Simulation summary

Q: What does r²SCAN give for Ti6Ge5 (Ibam, #72)?
A: The spread of the superconducting gap over the Fermi surface in r2SCAN is 38 %, the coherence length without defects in r2SCAN is 15 nm, the London penetration depth without defects in r2SCAN is 128 nm, the product of λ and the phonons' mean square energy in r2SCAN is 383 meV² and the logarithmic mean energy of the phonons that couple in r2SCAN is 19.6 meV.

Task: estimate the r²SCAN result for Rh5B2 (C2/c, #15).
Answer: spread of the superconducting gap over the Fermi surface in r2SCAN 44 %, coherence length without defects in r2SCAN 59 nm, London penetration depth without defects in r2SCAN 92 nm, product of λ and the phonons' mean square energy in r2SCAN 276 meV² and logarithmic mean energy of the phonons that couple 15.2 meV